{"compound": "Ta5GaB2", "space_group": "I4/mcm", "method": "DFT (PBE)", "magnetization M [Bohr magnetons per atom]": 0.00}
{"compound": "Hg₃S₂I₂", "space_group": "Imma", "method": "HSEsol", "magnetization M [Bohr magnetons per atom]": 0.00}
{"compound": "Sm₂FeMoO₆ (samarium iron molybdenum oxide)", "space_group": "P2₁/c", "method": "hybrid DFT (HSE06)", "remark": "4f moments left out", "magnetization M [Bohr magnetons per atom]": 0.20}
{"compound": "NaCo₂Al₃O₉ (sodium cobalt aluminum oxide)", "space_group": "P3̄", "method": "DFT (r2SCAN)", "remark": "the magnetic order is undecided", "magnetization M [Bohr magnetons per atom]": 0.13}
{"compound": "CaRhP (calcium rhodium phosphide)", "space_group": "P6₃/mmc", "method": "r²SCAN+rVV10", "magnetization M [Bohr magnetons per atom]": 0.00}
{"compound": "Rb₃Mn₂Cl₇ (rubidium manganese chloride)", "space_group": "I4/mmm", "method": "r²SCAN+U", "magnetization M [Bohr magnetons per atom]": 0.00}
{"compound": "kesterite-type Cu₂ZnSnS₄", "method": "DFT (PBE)", "magnetization M [Bohr magnetons per atom]": 0.00}
{"compound": "EuFeC₂ (europium iron carbide)", "space_group": "Amm2", "method": "DFT (r2SCAN)", "magnetization M [Bohr magnetons per atom]": 1.25}
{"compound": "Mn(AsF6)F2", "space_group": "C2/m", "method": "r²SCAN+U", "magnetization M [Bohr magnetons per atom]": 0.00}
{"compound": "Ba₄MnO₅ (barium manganese oxide)", "space_group": "Cmcm", "method": "r²SCAN+U", "magnetization M [Bohr magnetons per atom]": 0.00}
{"compound": "Nb₃Si (niobium silicide)", "space_group": "Cmmm", "method": "DFT (r2SCAN)", "magnetization M [Bohr magnetons per atom]": 0.00}
{"compound": "DyAgGe (dysprosium silver germanide)", "space_group": "P6̄2m", "method": "DFT (r2SCAN)", "remark": "4f moments left out", "magnetization M [Bohr magnetons per atom]": 0.00}
{"compound": "Ti₂ClF₇", "space_group": "Cm", "method": "r²SCAN+rVV10", "magnetization M [Bohr magnetons per atom]": 0.00}
{"compound": "KHg4F5", "space_group": "I4/mmm", "method": "DFT (r2SCAN)", "magnetization M [Bohr magnetons per atom]": 0.00}
{"compound": "Pb2MnTeO6", "space_group": "C2/m", "method": "r²SCAN+U", "magnetization M [Bohr magnetons per atom]": 0.00}
{"compound": "Ta-Ru compound TaRu₃", "space_group": "Fm3̄m", "method": "DFT (r2SCAN)", "magnetization M [Bohr magnetons per atom]": 0.98}
{"compound": "Mg₃Cd₂S₅ (magnesium cadmium sulfide)", "space_group": "C2", "method": "r²SCANh", "magnetization M [Bohr magnetons per atom]": 0.00}
{"compound": "Mn₄Nb₂O₁₃ (manganese niobium oxide)", "space_group": "C2/m", "method": "DFT (r2SCAN)", "magnetization M [Bohr magnetons per atom]": 0.00}
{"compound": "NbIrGe (niobium iridium germanide)", "space_group": "Pnma", "method": "DFT (r2SCAN)", "magnetization M [Bohr magnetons per atom]": 0.00}
{"compound": "BaGd₂Te₄ (barium gadolinium telluride)", "space_group": "Pnma", "method": "r²SCAN+rVV10", "magnetization M [Bohr magnetons per atom]": 0.00}
{"compound": "HfSn(PO4)2", "space_group": "C2", "method": "DFT (PBE)", "magnetization M [Bohr magnetons per atom]": 0.00}
{"compound": "MnFeO₃ (manganese iron oxide)", "space_group": "C2/m", "method": "r²SCAN+U", "magnetization M [Bohr magnetons per atom]": 0.00}
{"compound": "LiCaNi2P2", "space_group": "P-3m1", "method": "DFT (r2SCAN)", "magnetization M [Bohr magnetons per atom]": 0.00}
{"compound": "Mo(OH)₃", "space_group": "P1̄", "method": "r²SCAN+rVV10", "magnetization M [Bohr magnetons per atom]": 0.00}
{"compound": "Ba₂DySbO₆", "space_group": "Fm3̄m", "method": "DFT (r2SCAN)", "remark": "4f moments left out", "magnetization M [Bohr magnetons per atom]": 0.00}
{"compound": "OsO(PO₄)", "space_group": "C2/c", "method": "DFT (r2SCAN)", "magnetization M [Bohr magnetons per atom]": 0.00}
{"compound": "Ba₂Cu₂ThS₅ (barium copper thorium sulfide)", "space_group": "C2/m", "method": "r²SCANh", "magnetization M [Bohr magnetons per atom]": 0.00}
{"compound": "PtGeSe", "space_group": "Pca2₁", "method": "r²SCANh", "magnetization M [Bohr magnetons per atom]": 0.00}
{"compound": "UNb2O8", "space_group": "Cmm2", "method": "DFT (r2SCAN)", "magnetization M [Bohr magnetons per atom]": 0.00}
{"compound": "Mg-Tl-Bi compound Mg₄TlBi₃", "space_group": "P4/mmm", "method": "DFT (r2SCAN)", "magnetization M [Bohr magnetons per atom]": 0.00}
{"compound": "Hf-Ga compound HfGa₃", "space_group": "I4/mmm", "method": "DFT (PBE)", "magnetization M [Bohr magnetons per atom]": 0.00}
{"compound": "Cs9GdTe6", "space_group": "I-4", "method": "DFT (PBE)", "magnetization M [Bohr magnetons per atom]": 0.44}